First-principles data

## NaPdSb in P6₃/mmc, hexagonal
MS1 results
remark: doubtful
density of states within about 0.2 eV of the Fermi level: 0.490 states/eV per atom

## UPdSn in P6/mmm, hexagonal
DFT-HSE06 results
volume: 20.2 Å³ per atom

## Pd₄Cu₃Sn₂ in C2/m, monoclinic, ε_biax = +2% in the (100) plane
SevenNet-l3i5 (machine-learned potential) results
volume: 15.7 Å³ per atom

## InTlF₆ in P-3, trigonal
B1WC results
calculated band gap: 3.86 eV

## Fr₃KBr₄ in Cmmm, orthorhombic, -3% axial strain in the [010] direction
rSCAN results
remark: doubtful
hole mass (harmonic mean over directions): 1.216 m_e

## Cd₃Sn₂S₃Te₂ in R3m, rhombohedral
PET-OMAD-S (machine-learned potential) results
shear modulus (Hill average): 22.15 GPa
Young's modulus (Hill average): 59.08 GPa
Poisson's ratio (Hill average): 0.334
longitudinal speed of sound in a polycrystal: 3.719 km/s
transverse speed of sound in a polycrystal: 1.859 km/s
elastic Debye temperature: 215.3 K

## SrZnS₂O₈ in P-3, trigonal
DFT-HSE06 results
volume: 12.9 Å³ per atom

## ZrO₂ in Pca2₁, orthorhombic
GW (G0W0 from PBE) results
calculated band gap: 5.36 eV
experiment: ZrO2 (phase not stated): band gap = 5.8 eV